DFT results

Q: What does DFT (r2SCAN) give for Sc2TeSe (P63/mmc)?
A: The phonon resistivity ρ$_{ph}$ perpendicular to c at T = 300 K is 37.20 μΩ-cm, the c-axis electron-phonon resistivity at 300 K is 91.45 μΩ-cm, the electron-phonon mass enhancement parameter λ is 0.194 and the electron mean free path λ (300 K) is 8.657 nm.

Q: What does PET-OMat-S (machine-learned potential) give for Al$_3$As$_2$Sb (P6$_3$mc)?
A: The elastic tensor component C$_{44}$ is 28.15 GPa, the Poisson's ratio ν$_H$ in the Hill approximation is 0.262, the empirical Vickers hardness estimate is 5.055 GPa, the speed of sound (longitudinal, polycrystalline) is 5.225 km s⁻¹, the transverse sound velocity v$_t$ of the polycrystalline aggregate is 2.969 km s⁻¹ and the elastic-constant Debye temperature T$_D$ is 333.0 K.

Q: What does DFT-PBEsol give for B1 indium mononitride?
A: The calculated bandgap is 0.00 eV.
Experiment gives InN (P63mc) a band gap of 0.69 eV.

Task: estimate the optB88-vdW result for Hf$_3$TaS$_6$Se$_2$ (C2/m).
Answer: V/N 22.3 Å^3/atom

Q: What does hybrid DFT (HSE06) give for intermetallic BaMg$_4$Ga$_2$Sn (P4/mmm)?
A: The bulk elastic modulus is 41 GPa.

Q: What does DFT (LDA) give for FrBe$_2$BO$_3$F$_2$ (R32)?
A: The average high-frequency dielectric constant is 2.413, the n$_∞$ (orientational average) is 1.554 and the birefringence (n$_e$ − n$_o$) is -0.062.

Q: What does DFT (r2SCAN) give for InGa$_2$NAs$_2$ (Cm)?
A: The V/N is 19.9 Å^3/atom.

Q: What does MACE-MPA-0 (machine-learned potential) give for ordered Ge$_{0.625}$Si$_{0.375}$ (Pm) ((001) in-plane biaxial strain of +1.2%)?
A: The softest optical mode frequency at q = 0 (negative if unstable) is 78.56 1/cm.

Q: What does hybrid DFT (HSE06) give for AlGaPSb (Cc)?
A: The calculated bandgap is 1.78 eV.

Task: estimate the r²SCAN+D3(BJ) result for intermetallic Au$_2$ZrAl (P4/mmm).
Answer: V/N 17.4 Å^3/atom

Q: What does rVV10 give for Se$_3$S (P1)?
A: The V/N is 28.2 Å^3/atom.

Task: estimate the r²SCAN-L result for pyrite-type GeN2 (Pa-3) (+1.5% biaxial strain in the (001) plane, other dimensions held).
Answer: calculated bandgap 2.25 eV

Q: What does HISS+SOC give for Cu$_2$HgSnSe$_3$Te (Cm) (remark: doubtful)?
A: The calculated bandgap is 0.48 eV.

Q: What does DFT-PBEsol give for Cu$_4$Zn$_2$Si$_2$Se$_5$S$_3$ (P1)?
A: The speed of sound (longitudinal, polycrystalline) is 4.964 km s⁻¹, the transverse sound velocity v$_t$ of the polycrystalline aggregate is 2.566 km s⁻¹ and the elastic-constant Debye temperature T$_D$ is 317.8 K.

Task: estimate the DFT-PBEsol result for SrCaNBr (P6$_3$mc).
Answer: elastic tensor component C$_{33}$ 103.3 GPa, elastic tensor component C$_{44}$ 29.06 GPa, Poisson's ratio ν$_H$ in the Hill approximation 0.250, speed of sound (longitudinal, polycrystalline) 4.845 km s⁻¹, transverse sound velocity v$_t$ of the polycrystalline aggregate 2.798 km s⁻¹ and elastic-constant Debye temperature T$_D$ 331.4 K

Task: estimate the DFT-PBEsol result for GeSi$_2$C$_2$Sn (P3m1).
Answer: softest optical mode frequency at q = 0 (negative if unstable) 90.34 1/cm, phonon resistivity ρ$_{ph}$ perpendicular to c at T = 300 K 27.38 μΩ-cm, c-axis electron-phonon resistivity at 300 K 51.95 μΩ-cm and electron mean free path λ (300 K) 9.836 nm

Q: What does MACE-MPA-0 (machine-learned potential) give for TiCoSi (P-62m)?
A: The formation enthalpy is -0.80 eV/atom.

Task: estimate the vdW-DF-cx result for InBSb$_2$ (P$\bar{4}$m2) (uniaxial strain ∥ [100]: -1%).
Answer: electronic density of states near the Fermi level (within about 0.2 eV) 0.113 states/eV per atom, strain energy E$_s$ 0.565 meV/atom and uniaxial stress σ (positive in tension) -0.625 GPa

Q: What does HLE16 give for Al$_5$Sb$_3$Se$_3$ (Pmm2)?
A: The effective mass of electrons is 0.24 m_0.

Task: estimate the PBEsol+D3(BJ) result for KNaGe$_2$H$_6$ (Pm).
Answer: effective mass of electrons 0.37 m_0

Q: What does DFT-PBEsol give for the tungsten ruthenium nitride W$_2$RuN (P$\bar{6}$m2)?
A: The elastic tensor component C$_{13}$ is 232.4 GPa, the elastic tensor component C$_{33}$ is 697.1 GPa, the elastic tensor component C$_{44}$ is 183.5 GPa, the direction-averaged Drude plasma frequency is 4.955 eV, the ω$_p$ (basal plane) is 5.142 eV and the c-axis unscreened plasma energy is 4.557 eV.

Task: estimate the DFT (r2SCAN) result for intermetallic Mg$_2$AuAg (P4/mmm).
Answer: V/N 17.7 Å^3/atom

Q: What does r²SCAN+D3(BJ)-ATM give for KZn2BS3Cl2 (R32) (remark: without LO-TO splitting)?
A: The maximum zone-center phonon frequency (no LO-TO splitting) is 860 1/cm.

Q: What does DFT (LDA) give for the lanthanum nickel silicide La$_2$Ni$_3$Si (P$\bar{6}$m2)?
A: The electronic density of states near the Fermi level (within about 0.2 eV) is 0.652 states/eV per atom.